Simulation summary

crystal	space group	case	lab value	functional	remark	result
tetragonal TaMoNi12Ga2	I4/mmm, No. 139	-	-	MACE-MPA-0 (machine-learned potential)	-	C44 125.1 GPa; Hill-averaged Poisson ratio 0.296; longitudinal wave velocity of the polycrystalline aggregate 5.754 km/s; transverse sound velocity vt of the polycrystalline aggregate 3.095 km/s; Debye temperature (elastic) 452.6 K
cubic TiTaMoCo	F-43m, No. 216	-	-	GGA-PBEsol	-	C44 84.15 GPa; Hill-averaged Poisson ratio 0.300; longitudinal wave velocity of the polycrystalline aggregate 5.655 km/s; transverse sound velocity vt of the polycrystalline aggregate 3.021 km/s; Debye temperature (elastic) 412.1 K
hexagonal Cu6AlSn	P-6m2, No. 187	-	-	SevenNet-l3i5 (machine-learned potential)	-	C44 28.93 GPa; Hill-averaged Poisson ratio 0.392; longitudinal wave velocity of the polycrystalline aggregate 4.411 km/s; transverse sound velocity vt of the polycrystalline aggregate 1.862 km/s; Debye temperature (elastic) 263.7 K
HfFeAs	P-62m	on the lattice of NbFeAs	-	PET-OMat-S (machine-learned potential)	-	C44 111.9 GPa; Hill-averaged Poisson ratio 0.312; longitudinal wave velocity of the polycrystalline aggregate 5.212 km/s; transverse sound velocity vt of the polycrystalline aggregate 2.724 km/s; Debye temperature (elastic) 373.6 K
trigonal RuAgCo	P3m1, No. 156	-	-	PET-OMat-S (machine-learned potential)	-	C44 47.02 GPa; Hill-averaged Poisson ratio 0.302; longitudinal wave velocity of the polycrystalline aggregate 4.927 km/s; transverse sound velocity vt of the polycrystalline aggregate 2.622 km/s; Debye temperature (elastic) 359.5 K
Pt3Te2	R32	-	-	PET-OMat-S (machine-learned potential)	-	C44 27.14 GPa; Hill-averaged Poisson ratio 0.367; longitudinal wave velocity of the polycrystalline aggregate 3.425 km/s; transverse sound velocity vt of the polycrystalline aggregate 1.570 km/s; Debye temperature (elastic) 188.8 K
AgIn2AsSe2	I-4m2	-	-	PET-OMat-S (machine-learned potential)	-	C44 23.13 GPa; Hill-averaged Poisson ratio 0.329; longitudinal wave velocity of the polycrystalline aggregate 3.548 km/s; transverse sound velocity vt of the polycrystalline aggregate 1.792 km/s; Debye temperature (elastic) 194.1 K
trigonal SrNa2S2	P-3m1, No. 164	-	-	PET-OMAD-S (machine-learned potential)	-	C44 25.52 GPa; Hill-averaged Poisson ratio 0.255; longitudinal wave velocity of the polycrystalline aggregate 4.975 km/s; transverse sound velocity vt of the polycrystalline aggregate 2.852 km/s; Debye temperature (elastic) 326.2 K
CsRbBr2Cl4	R-3m	-	-	PET-MAD-S 1.6 (machine-learned potential)	-	C44 5.06 GPa; Hill-averaged Poisson ratio 0.280; longitudinal wave velocity of the polycrystalline aggregate 2.495 km/s; transverse sound velocity vt of the polycrystalline aggregate 1.379 km/s; Debye temperature (elastic) 143.6 K
tetragonal Sr2ZrAu3Sb4	P-4m2, No. 115	-	-	MACE-MPA-0 (machine-learned potential)	-	C44 9.21 GPa; Hill-averaged Poisson ratio 0.396; longitudinal wave velocity of the polycrystalline aggregate 3.095 km/s; transverse sound velocity vt of the polycrystalline aggregate 1.286 km/s; Debye temperature (elastic) 145.2 K
cubic Ag3Ga	Pm-3m, No. 221	-	-	GGA-PBEsol	-	C44 45.93 GPa; Hill-averaged Poisson ratio 0.388; longitudinal wave velocity of the polycrystalline aggregate 3.834 km/s; transverse sound velocity vt of the polycrystalline aggregate 1.643 km/s; Debye temperature (elastic) 217.6 K
tetragonal MnNiZn2	I4/mmm, No. 139	at 3 GPa	-	SevenNet-l3i5 (machine-learned potential)	-	C44 73.61 GPa; Hill-averaged Poisson ratio 0.374; longitudinal wave velocity of the polycrystalline aggregate 5.141 km/s; transverse sound velocity vt of the polycrystalline aggregate 2.308 km/s; Debye temperature (elastic) 331.8 K
Fr3HF2	P-3m1	-	-	PET-MAD-S 1.6+D3(BJ) (machine-learned potential)	-	C44 11.65 GPa; Hill-averaged Poisson ratio 0.296; longitudinal wave velocity of the polycrystalline aggregate 2.347 km/s; transverse sound velocity vt of the polycrystalline aggregate 1.264 km/s; Debye temperature (elastic) 135.2 K
Ta4VC4	I4/m	-	-	MACE-MPA-0 (machine-learned potential)	-	C44 136.7 GPa; Hill-averaged Poisson ratio 0.251; longitudinal wave velocity of the polycrystalline aggregate 5.978 km/s; transverse sound velocity vt of the polycrystalline aggregate 3.449 km/s; Debye temperature (elastic) 500.8 K
rhombohedral CdHg2Zn2S5	R3m, No. 160	-	-	Stillinger-Weber (force field)	-	C44 26.58 GPa; Hill-averaged Poisson ratio 0.328; longitudinal wave velocity of the polycrystalline aggregate 4.578 km/s; transverse sound velocity vt of the polycrystalline aggregate 2.317 km/s; Debye temperature (elastic) 272.8 K
rhombohedral Ta3Cr3Ge2	R32, No. 155	-	-	PET-OMat-S (machine-learned potential)	-	C44 87.82 GPa; Hill-averaged Poisson ratio 0.299; longitudinal wave velocity of the polycrystalline aggregate 4.925 km/s; transverse sound velocity vt of the polycrystalline aggregate 2.638 km/s; Debye temperature (elastic) 357.7 K
MgZrHg	P4/nmm	-	-	PET-MAD-S 1.6 (machine-learned potential)	doubtful: it relaxed to a cell whose proportions differ from the given one's by over 8%	C44 56.56 GPa; Hill-averaged Poisson ratio 0.347; longitudinal wave velocity of the polycrystalline aggregate 3.487 km/s; transverse sound velocity vt of the polycrystalline aggregate 1.688 km/s; Debye temperature (elastic) 203.3 K
tetragonal Ba2Cu2ZnO2S2	I4/mmm, No. 139	-	-	MACE-MPA-0 (machine-learned potential)	-	C44 30.88 GPa; Hill-averaged Poisson ratio 0.291; longitudinal wave velocity of the polycrystalline aggregate 4.448 km/s; transverse sound velocity vt of the polycrystalline aggregate 2.416 km/s; Debye temperature (elastic) 306.7 K
rhombohedral LuCr2AlO6	R3, No. 146	on the lattice of ScCr2AlO6	-	GGA-PBEsol	-	C44 122.7 GPa; largest single-site spin moment (m_max) 2.487 μ_B; Hill-averaged Poisson ratio 0.324; longitudinal wave velocity of the polycrystalline aggregate 7.443 km/s; transverse sound velocity vt of the polycrystalline aggregate 3.797 km/s; Debye temperature (elastic) 592.8 K
CuHg2GaS4	I-42m	-	-	PET-MAD-S 1.6 (machine-learned potential)	-	C44 27.26 GPa; Hill-averaged Poisson ratio 0.357; longitudinal wave velocity of the polycrystalline aggregate 3.870 km/s; transverse sound velocity vt of the polycrystalline aggregate 1.826 km/s; Debye temperature (elastic) 218.0 K
tetragonal SrCuGe3	I4mm, No. 107	on the lattice of SrPdGe3	-	PET-OMAD-S (machine-learned potential)	-	C44 29.18 GPa; Hill-averaged Poisson ratio 0.322; longitudinal wave velocity of the polycrystalline aggregate 3.777 km/s; transverse sound velocity vt of the polycrystalline aggregate 1.934 km/s; Debye temperature (elastic) 236.9 K
rhombohedral InGa4Al2As7	R3m, No. 160	-	-	MACE-MPA-0 (machine-learned potential)	-	C44 25.17 GPa; Hill-averaged Poisson ratio 0.303; estimated Vickers hardness (empirical correlation) 4.455 GPa; longitudinal wave velocity of the polycrystalline aggregate 4.700 km/s; transverse sound velocity vt of the polycrystalline aggregate 2.498 km/s; Debye temperature (elastic) 286.6 K
tetragonal MnAl2	P4/mmm, No. 123	-	-	r²SCAN	doubtful	C44 66.67 GPa; Hill-averaged Poisson ratio 0.187; longitudinal wave velocity of the polycrystalline aggregate 7.072 km/s; transverse sound velocity vt of the polycrystalline aggregate 4.389 km/s; Debye temperature (elastic) 568.5 K
cubic Pu4BiN3	Pm-3m, No. 221	-	-	GGA-PBEsol	-	C44 42.29 GPa; Hill-averaged Poisson ratio 0.260; longitudinal wave velocity of the polycrystalline aggregate 3.858 km/s; transverse sound velocity vt of the polycrystalline aggregate 2.196 km/s; Debye temperature (elastic) 269.3 K
tetragonal Na2AlBO4	I-4, No. 82	-	-	SevenNet-l3i5 (machine-learned potential)	-	C44 78.89 GPa; Hill-averaged Poisson ratio 0.266; longitudinal wave velocity of the polycrystalline aggregate 7.786 km/s; transverse sound velocity vt of the polycrystalline aggregate 4.395 km/s; Debye temperature (elastic) 661.6 K
CdO	Fm-3m	-	Debye temperature 255 K (NaCl structure, diffraction, divalent-ion scattering factors, X-ray Debye-Waller factors)	DFT-LDA	-	C44 47.95 GPa; Hill-averaged Poisson ratio 0.359; longitudinal wave velocity of the polycrystalline aggregate 5.211 km/s; transverse sound velocity vt of the polycrystalline aggregate 2.446 km/s; Debye temperature (elastic) 354.0 K
tetragonal PdNiSi	P4/nmm, No. 129	-	-	SevenNet-l3i5 (machine-learned potential)	-	C44 36.04 GPa; Hill-averaged Poisson ratio 0.397; longitudinal wave velocity of the polycrystalline aggregate 5.621 km/s; transverse sound velocity vt of the polycrystalline aggregate 2.327 km/s; Debye temperature (elastic) 334.2 K
CdAu2Ga	P63/mmc	-	-	SevenNet-l3i5 (machine-learned potential)	-	C44 10.73 GPa; Hill-averaged Poisson ratio 0.438; longitudinal wave velocity of the polycrystalline aggregate 2.884 km/s; transverse sound velocity vt of the polycrystalline aggregate 0.956 km/s; Debye temperature (elastic) 120.0 K
Ba2NiAl	R3m	-	-	GGA-PBEsol	-	C44 2.84 GPa
tetragonal Sr3Mg4Y	P4/mmm, No. 123	-	-	SevenNet-l3i5 (machine-learned potential)	-	C44 16.64 GPa; Hill-averaged Poisson ratio 0.321; longitudinal wave velocity of the polycrystalline aggregate 3.815 km/s; transverse sound velocity vt of the polycrystalline aggregate 1.959 km/s; Debye temperature (elastic) 201.0 K
Pd7Al	I4/mmm	-	-	EAM (force field)	-	C44 63.68 GPa; Hill-averaged Poisson ratio 0.378; longitudinal wave velocity of the polycrystalline aggregate 4.620 km/s; transverse sound velocity vt of the polycrystalline aggregate 2.050 km/s; Debye temperature (elastic) 279.6 K
tetragonal Co3Bi	I4/mmm, No. 139	-	-	PET-OMat-S (machine-learned potential)	-	C44 36.89 GPa; Hill-averaged Poisson ratio 0.367; longitudinal wave velocity of the polycrystalline aggregate 3.986 km/s; transverse sound velocity vt of the polycrystalline aggregate 1.825 km/s; Debye temperature (elastic) 255.6 K